Calculated properties

Th4N4BrCl3 (space group I4mm) by PBEsol (remark: without LO-TO splitting) -> highest zone-center phonon 659 cm⁻¹